DFT results

- MoBr4* dissociation to MoBr3* + Br* on Al/Mo(110) with 14.3 Al atoms/nm², 1.12 nm² cell: rev-vdW-DF2 (remark: this method missed its lab check on clean surfaces' barriers) apparent activation energy relative to the gas-phase reactant -3.59 eV